Computed values

crystal & space group & system & method & result \\
\hline
BaRh2In5 & - & (010) film, about 8 Å thick (on the ordered crystal's own axes), with Zn for the outermost In & r2SCAN & work function 3.87 eV \\
BaAgVTe$_{3}$ & P2$_{1}$/m & - & PBEsol+DMFT & calculated band gap 0.00 eV \\
Tl$_{4}$ZrTe$_{4}$ & C2/m & (110) facet, 12.1-Å-thick slab & HSE06 & surface energy 0.25 J/m² \\
Hf$_{3}$TiBr$_{10}$I$_{2}$ & Cm & - & PBEsol+DMFT & largest lasting moment of a d shell in the paramagnet 1.764 μB; largest instantaneous moment of a d shell 2.019 μB \\
W2Mo & Cmcm & (001) surface, 4.5 Å film & r2SCAN & mean distance to the nearest neighbour 2.586 Å; distance between the film's outermost nuclei 2.132 Å; shortest distance between two atoms 2.585 Å \\
Sb$_{4}$SiSe$_{7}$S & R3m & - & PBEsol+D3 & hole mass (harmonic mean over directions) 0.493 m_e; energy of mixing from Sb4SiSe8 and Sb4SiS8 in the F-43m structure -6.918 meV/atom \\
Y$_{3}$Pd$_{2}$ & P4/mbm & neutral Pd-on-Y antisite defect (4-fold site), calculated in a cell of 30 atoms & r2SCAN & density of states within about 0.4 eV of the Fermi level 0.873 states/eV per atom \\
Ta$_{5}$Nb$_{2}$ & I4/mmm & (101) facet, 9.7-Å-thick slab & PBEsol & calculated band gap 0.00 eV \\
Y3Ge2Si2 & C2/m & (001) surface, 6.7 Å film & r2SCAN & mean distance to the nearest neighbour 2.628 Å; distance between the film's outermost nuclei 4.785 Å; shortest distance between two atoms 2.395 Å \\
Sc$_{2}$RhZn & P4/mmm & - & PET-OMat-S (machine-learned potential) & volume 17.8 Å³ per atom \\
Fr$_{3}$IrF$_{6}$ & Fm$\bar{3}$m & neutral vacancy on the Fr sublattice (12-fold site), calculated in a cell of 40 atoms & LDA & net spin moment of the cell 1 μB; largest spin moment on one atom 0.192 μB \\
CrMo$_{3}$C$_{2}$N$_{2}$ & P3m1 & (11$\bar{2}$0) facet, 4.2-Å-thick slab & HSE06 & calculated band gap 0.00 eV \\